DFT results

BaZnGeO4 in P63 / r2SCAN shifted to the HSE06 gap / photon energy hν at the 1 per micron onset of direct absorption: 4.94 eV / computed absorption onset energy minus bandgap: 0.13 eV / photon energy hν at the 10 per micron onset of direct absorption: 5.72 eV / optical absorption coefficient for vertical transitions at a wavelength of 589 nm: 0.00 per μm / ideal PCE at 0.5 μm absorber thickness (direct transitions only): 0.0 %
K6ZnS4 in P63mc / r2SCAN+rVV10 shifted to the HSE06 gap / photon energy hν at the 1 per micron onset of direct absorption: 3.07 eV / computed absorption onset energy minus bandgap: 0.08 eV / photon energy hν at the 10 per micron onset of direct absorption: 3.85 eV / optical absorption coefficient for vertical transitions at a wavelength of 589 nm: 0.00 per μm / ideal PCE at 0.5 μm absorber thickness (direct transitions only): 4.0 %
PtN2S2 in C2/m / r2SCAN+rVV10 shifted to the HSE06 gap / photon energy hν at the 1 per micron onset of direct absorption: 2.79 eV / computed absorption onset energy minus bandgap: 0.12 eV / photon energy hν at the 10 per micron onset of direct absorption: 2.84 eV / optical absorption coefficient for vertical transitions at a wavelength of 589 nm: 0.00 per μm / ideal PCE at 0.5 μm absorber thickness (direct transitions only): 6.8 %
KBC3F5 in P21/c / r2SCAN shifted to the HSE06 gap / photon energy hν at the 1 per micron onset of direct absorption: 5.30 eV / computed absorption onset energy minus bandgap: 0.11 eV / photon energy hν at the 10 per micron onset of direct absorption: 5.31 eV / optical absorption coefficient for vertical transitions at a wavelength of 589 nm: 0.00 per μm / ideal PCE at 0.5 μm absorber thickness (direct transitions only): 0.0 %
C14H13NOS in P21 / r2SCAN+rVV10 shifted to the HSE06 gap / photon energy hν at the 1 per micron onset of direct absorption: 4.36 eV / computed absorption onset energy minus bandgap: 0.11 eV / photon energy hν at the 10 per micron onset of direct absorption: 4.90 eV / optical absorption coefficient for vertical transitions at a wavelength of 589 nm: 0.00 per μm / ideal PCE at 0.5 μm absorber thickness (direct transitions only): 0.0 %
C14H14ClNO6 in P-1 / r2SCAN+rVV10 shifted to the HSE06 gap / photon energy hν at the 1 per micron onset of direct absorption: 3.82 eV / computed absorption onset energy minus bandgap: 0.02 eV / photon energy hν at the 10 per micron onset of direct absorption: 3.83 eV / optical absorption coefficient for vertical transitions at a wavelength of 589 nm: 0.00 per μm / ideal PCE at 0.5 μm absorber thickness (direct transitions only): 0.2 %
LiBaClF2 in Cmcm / r2SCAN shifted to the HSE06 gap / photon energy hν at the 1 per micron onset of direct absorption: 7.80 eV / computed absorption onset energy minus bandgap: 0.07 eV / photon energy hν at the 10 per micron onset of direct absorption: 8.24 eV / optical absorption coefficient for vertical transitions at a wavelength of 589 nm: 0.00 per μm / ideal PCE at 0.5 μm absorber thickness (direct transitions only): 0.0 %
Al2AmCl8 in P2/c / r2SCAN+rVV10 shifted to the HSE06 gap / photon energy hν at the 1 per micron onset of direct absorption: 3.37 eV / computed absorption onset energy minus bandgap: 0.32 eV / photon energy hν at the 10 per micron onset of direct absorption: 4.16 eV / optical absorption coefficient for vertical transitions at a wavelength of 589 nm: 0.00 per μm / ideal PCE at 0.5 μm absorber thickness (direct transitions only): 2.0 %
RbPuNbO6 in C2 / r2SCAN shifted to the HSE06 gap / photon energy hν at the 1 per micron onset of direct absorption: 3.31 eV / computed absorption onset energy minus bandgap: 0.05 eV / photon energy hν at the 10 per micron onset of direct absorption: 4.30 eV / optical absorption coefficient for vertical transitions at a wavelength of 589 nm: 0.00 per μm / ideal PCE at 0.5 μm absorber thickness (direct transitions only): 1.6 %
SmB6O8[B(OH)3](OH)5 in P-1 / r2SCAN+rVV10 shifted to the HSE06 gap (remark: 4f levels left out) / photon energy hν at the 1 per micron onset of direct absorption: 7.92 eV / computed absorption onset energy minus bandgap: 0.10 eV / photon energy hν at the 10 per micron onset of direct absorption: 8.65 eV / optical absorption coefficient for vertical transitions at a wavelength of 589 nm: 0.00 per μm / ideal PCE at 0.5 μm absorber thickness (direct transitions only): 0.0 %
NaHoSe2 in R-3m / r2SCAN+rVV10 shifted to the HSE06 gap (remark: 4f levels left out) / photon energy hν at the 1 per micron onset of direct absorption: 3.71 eV / computed absorption onset energy minus bandgap: 1.07 eV / photon energy hν at the 10 per micron onset of direct absorption: 3.77 eV / optical absorption coefficient for vertical transitions at a wavelength of 589 nm: 0.00 per μm / ideal PCE at 0.5 μm absorber thickness (direct transitions only): 0.3 %
KNa2PuO5 in Immm / r2SCAN shifted to the HSE06 gap / photon energy hν at the 1 per micron onset of direct absorption: 3.48 eV / computed absorption onset energy minus bandgap: 0.18 eV / photon energy hν at the 10 per micron onset of direct absorption: 3.62 eV / optical absorption coefficient for vertical transitions at a wavelength of 589 nm: 0.00 per μm / ideal PCE at 0.5 μm absorber thickness (direct transitions only): 1.4 %
Gd2HfO5 in Pnma / r2SCAN shifted to the HSE06 gap / photon energy hν at the 1 per micron onset of direct absorption: 5.70 eV / computed absorption onset energy minus bandgap: 0.27 eV / photon energy hν at the 10 per micron onset of direct absorption: 6.08 eV / optical absorption coefficient for vertical transitions at a wavelength of 589 nm: 0.00 per μm / ideal PCE at 0.5 μm absorber thickness (direct transitions only): 0.0 %
K3Ce2YSe6 in C2/m / r2SCAN+rVV10 shifted to the HSE06 gap / photon energy hν at the 1 per micron onset of direct absorption: 3.21 eV / computed absorption onset energy minus bandgap: 0.27 eV / photon energy hν at the 10 per micron onset of direct absorption: 5.13 eV / optical absorption coefficient for vertical transitions at a wavelength of 589 nm: 0.00 per μm / ideal PCE at 0.5 μm absorber thickness (direct transitions only): 1.7 %
K3PaNb2O9 in P-3m1 / r2SCAN shifted to the HSE06 gap / photon energy hν at the 1 per micron onset of direct absorption: 3.88 eV / computed absorption onset energy minus bandgap: 0.22 eV / photon energy hν at the 10 per micron onset of direct absorption: 4.68 eV / optical absorption coefficient for vertical transitions at a wavelength of 589 nm: 0.00 per μm / ideal PCE at 0.5 μm absorber thickness (direct transitions only): 0.1 %
SrUTaO6 in P-31c / r2SCAN+U shifted to the HSE06 gap / photon energy hν at the 1 per micron onset of direct absorption: 5.15 eV / computed absorption onset energy minus bandgap: 1.52 eV / photon energy hν at the 10 per micron onset of direct absorption: 5.51 eV / optical absorption coefficient for vertical transitions at a wavelength of 589 nm: 0.00 per μm / ideal PCE at 0.5 μm absorber thickness (direct transitions only): 0.1 %